I4/mmm MoSi2(001) on Ia-3 La2O3(110)
functional: r2SCAN+rVV10
minimum atom–atom distance between film and substrate: 1.64 Å
dipole potential step across the interface: 2.56 eV

β-TeO3(10-11) deposited on monoclinic ZnWO4(010)
functional: r2SCAN+rVV10
work of interfacial separation: 1.03 J m-2
minimum atom–atom distance between film and substrate: 1.93 Å
dipole potential step across the interface: 1.87 eV

I-42m Cu2HgGeS4(110) on F-43m InSb(110)
functional: r2SCAN+rVV10
work of interfacial separation: 0.63 J m-2
minimum atom–atom distance between film and substrate: 2.51 Å
dipole potential step across the interface: 0.92 eV

P213 RuGe(100) on P63/mmc BaNiO3(11-20)
functional: r2SCAN+rVV10
work of interfacial separation: 1.31 J m-2
minimum atom–atom distance between film and substrate: 1.86 Å
dipole potential step across the interface: 0.22 eV

ScSe on a GaN(0001) substrate
functional: r2SCAN meta-GGA
interface energy: -0.22 J m-2

orthorhombic MoO3(100) deposited on tetragonal BaS3(100)
functional: r2SCAN+rVV10
work of interfacial separation: 0.35 J m-2
minimum atom–atom distance between film and substrate: 2.65 Å
dipole potential step across the interface: 0.89 eV

rhombohedral InSe(0001) deposited on hexagonal BN(0001)
functional: r2SCAN+rVV10
work of interfacial separation: 0.29 J m-2
minimum atom–atom distance between film and substrate: 3.46 Å
dipole potential step across the interface: 0.23 eV

La(111) on Hf-ended SrHfO3(010) (orthorhombic perovskite structure)
functional: r2SCAN+rVV10
interfacial distance: 2.29 Å